DFT results

Compound  Space group  Theory  Remark  Net moment [μB/atom]
CaSn(AsO4)2  C2/m, no. 12  r2SCAN meta-GGA  -  0.0
calcium magnesium nitride Ca2MgN  P63/mmc, no. 194  r2SCAN meta-GGA  -  0.0
BaCu4As2  Cmmm  r2SCAN+rVV10  -  0.0
TiNbCu2Ga4  I4/mmm  r2SCAN+rVV10  -  0.0
BaCdGe  P63/mmc  r2SCAN meta-GGA  -  0.0
bismuth indium telluride BiInTe3  R3m, no. 160  HSE06+D3  -  0.0
Ba3TiO4(O2)  P4/mmm, no. 123  r2SCAN meta-GGA  -  0.0
lithium tungsten oxide Li2WO4  P-1, no. 2  DFT (PBEsol)  -  0.0
sodium rhodium hydride NaRhH3  Cmcm, no. 63  r2SCAN meta-GGA  -  0.0
magnesium oxide MgO2  Pnnm, no. 58  r2SCAN+rVV10  -  0.0
α-Bi2Se3  -  DFT (PBEsol)  -  0.0
KTa4O8F5  C2221, no. 20  r2SCAN meta-GGA  -  0.0
LaCdTl intermetallic  P63mc, no. 186  r2SCAN meta-GGA  -  0.0
AgHg3Te3I  Amm2, no. 38  r2SCAN meta-GGA  -  0.0
(NO2)H3F4  P1, no. 1  rev-vdW-DF2  -  0.0
Ru2GaAl2 intermetallic  I4/mmm, no. 139  r2SCAN meta-GGA  -  0.0
PrPaB4C4  P4/m, no. 83  r2SCAN meta-GGA  4f moments left out; the magnetic order is undecided  0.1
tantalum niobium oxide TaNbO5  Cm, no. 8  r2SCAN+D4  -  0.0
BiSbCl4  P21, no. 4  r2SCAN+rVV10  -  0.0